Computed values

BiSi<sub>2</sub>O<sub>4</sub> in C2
functional: r2SCAN+rVV10
remark: the magnetic order is undecided
μ_0M_s: 0.03 T
abs((N_↑ − N_↓)/(N_↑ + N_↓)) at E<sub>F</sub>: 34 %
energy change from FM to the most stable non-FM ordering: 0.0 meV per magnetic atom

AlSc<sub>2</sub>LaBa<sub>2</sub>O<sub>8</sub> in Pmc2<sub>1</sub>
functional: HSE06
computed minimum vertical gap between the valence and conduction bands: 5.00 eV

Li3Ti3SbTe4 in R3m
functional: r2SCAN
shear modulus μ: 24 GPa
Young's modulus: 60 GPa

Co3Cu5 in R-3m, double counting: fixed, bands: pbesol, kelvin: 600
functional: PBEsol+DMFT at 600 K with a fixed double counting, paramagnetic
band gap of the paramagnetic state from DMFT: 0.0 eV
effective mass enhancement from dynamical mean-field theory: 2.64
Sommerfeld parameter γ per f.u. in dynamical mean-field theory (DMFT): 77.9 mJ/(mol K²)
largest dynamically screened local magnetic moment along a single axis in the paramagnetic phase (DMFT): 0.94 μ_B
maximum DMFT instantaneous local moment √⟨m_z²⟩: 1.63 μ_B

InZn<sub>3</sub>Cu<sub>3</sub> in P2<sub>1</sub>/m
functional: r2SCAN
ρ: 8.27 g/cc
energy relative to competing phases: 23 meV per atom
cohesive energy E<sub>c</sub>: 2.73 eV atom⁻¹
total density of states (TDOS) at E<sub>F</sub>: 0.26 per eV per atom

Ta<sub>3</sub>Mn<sub>4</sub>K<sub>3</sub>O<sub>17</sub> in P3m1
functional: r2SCAN
E<sub>form</sub>: -2.5 eV atom⁻¹

Cu4VSe4 in P-43m, (100) surface
functional: r2SCAN
specific surface energy: 0.4 J/m2

Ti3VN4 in Cmmm
functional: r2SCAN
E<sub>form</sub>: -1.8 eV atom⁻¹

OsCr<sub>2</sub>C in R-3m, treated as non-magnetic
functional: r2SCAN
ρ: 11.90 g/cc
cohesive energy E<sub>c</sub>: 5.59 eV atom⁻¹
total density of states (TDOS) at E<sub>F</sub>: 0.574 per eV per atom

CrPtO<sub>4</sub> in I4<sub>1</sub>md
functional: r2SCAN
bulk elastic modulus: 253 GPa

ZrCa<sub>3</sub>O<sub>5</sub> in C2/m
functional: r2SCAN
E<sub>form</sub>: -3.4 eV atom⁻¹

Ta2S5 in Pm
functional: r2SCAN+rVV10
V/N: 20 Å³/atom

MnP-type iridium monosilicide in Pnma
functional: revTPSS
net magnetization: 0.0 μB/atom

NbTa<sub>3</sub>Os<sub>4</sub>Cu<sub>8</sub>O<sub>24</sub> in R-3
functional: r2SCAN+U
shear modulus μ: 81 GPa
Young's modulus: 218 GPa

titanium diselenide in P-31m, element: Mg
functional: the filling of voids (a learned potential's choice of filling)
moles of Mg atoms taken up per mole of host formula units: 0.33

VPbCsSe<sub>4</sub> in P-1
functional: r2SCAN+rVV10
net magnetization: 0.0 μB/atom